Calculations on tetragonal Ir5Sc2GeB2 (No. 127) with r2SCAN meta-GGA yield a mass per unit volume of 14.20 g/cm3, a decomposition energy (negative if stable) of -14 meV/atom, an E_coh of 6.84 eV/atom and a total density of states (TDOS) at E_F of 0.24 per eV per atom.
Calculations on tetragonal In12ZrLa3 (No. 123) with r2SCAN meta-GGA yield a mass per unit volume of 7.57 g/cm3, a decomposition energy (negative if stable) of 17 meV/atom, an E_coh of 3.41 eV/atom and a total density of states (TDOS) at E_F of 0.44 per eV per atom.
With r2SCAN meta-GGA, we obtain for cubic Ta2ZnN4 (No. 227) a mass per unit volume of 9.66 g/cm3, a decomposition energy (negative if stable) of 30 meV/atom and an E_coh of 6.21 eV/atom.
With r2SCAN meta-GGA, we obtain for monoclinic Nb2S3 (No. 11) a mass per unit volume of 5.14 g/cm3, a decomposition energy (negative if stable) of 80 meV/atom, an E_coh of 5.61 eV/atom and a total density of states (TDOS) at E_F of 0.43 per eV per atom. In experiments on Nb2S3 (phase not stated), the density is 5.9 g/cm³ (pycnometry).
With r2SCAN meta-GGA, we obtain for hexagonal tantalum digermanide (No. 180) a mass per unit volume of 11.26 g/cm3, a decomposition energy (negative if stable) of 26 meV/atom, an E_coh of 5.44 eV/atom and a total density of states (TDOS) at E_F of 0.39 per eV per atom. Measurements on TaGe2 (P6222) find a density of 11.392 g/cm³ (CrSi2 type, X-ray density).
With r2SCAN+rVV10, we obtain for cubic scandium nitride a mass per unit volume of 4.33 g/cm3, a decomposition energy (negative if stable) of -289 meV/atom and an E_coh of 6.76 eV/atom. In experiments on ScN (Fm-3m), the density is 4.21 g/cm³ (cubic, theoretical density) and the cohesive energy is 6.7 eV per atom (rock-salt).
With r2SCAN meta-GGA, we obtain for SrY4O6 (Cmcm) a mass per unit volume of 5.62 g/cm3, a decomposition energy (negative if stable) of 164 meV/atom, an E_coh of 6.57 eV/atom and a total density of states (TDOS) at E_F of 0.19 per eV per atom.
With r2SCAN meta-GGA, we obtain for CuSe2 (Pa-3) a mass per unit volume of 6.40 g/cm3, a decomposition energy (negative if stable) of 9 meV/atom, an E_coh of 3.11 eV/atom and a total density of states (TDOS) at E_F of 0.57 per eV per atom.